We ran r²SCAN on Pd3In2 in Fddd and found that its calculated band gap is 0.00 eV. We ran r²SCAN on scrutinyite (PbO2) (-2.4% uniaxial strain along [100], other dimensions held) and found that its energy relative to the unstrained cell is 5.519 meV/atom and its uniaxial stress, positive in tension is -4.924 GPa. We ran GGA-PBEsol on HfFe5 in F-43m (-2% biaxial strain in the (001) plane) and found that its energy relative to the unstrained cell is 9.488 meV/atom and its mean in-plane stress, positive in tension is -6.339 GPa. When In8Ge3 in C2/m (+3.6% biaxial strain in the (001) plane) is calculated with GGA-PBEsol, the lattice constant a is 10.27 Å, the lattice constant b is 4.878 Å, the lattice constant c is 10.41 Å, the density is 7.325 g/cm³, the mean distance to the nearest neighbour is 2.990 Å and the shortest distance from In to its first shell of neighbours is 2.987 Å.